Simulation summary

compound, case, method, remark, result
silicon–chlorine neutral-atom pair in isolation, "lowest-energy state found, zero impact parameter, as a function of c.m. collision energy", scalar-relativistic LDA, not checked against measurements, minimum internuclear distance at a collision energy of 1000 eV 0.4208 Å; minimum internuclear distance at a collision energy of 3000 eV 0.2559 Å
iodine–hafnium neutral-atom pair in isolation, "lowest-energy state found, zero impact parameter, as a function of c.m. collision energy", scalar-relativistic PBE0, "not checked against measurements; lacks spin-orbit coupling, which matters here", minimum internuclear distance at a collision energy of 1 eV 2.052 Å; minimum internuclear distance at a collision energy of 3 eV 1.974 Å; minimum internuclear distance at a collision energy of 10 eV 1.805 Å; minimum internuclear distance at a collision energy of 30 eV 1.574 Å; minimum internuclear distance at a collision energy of 100 eV 1.268 Å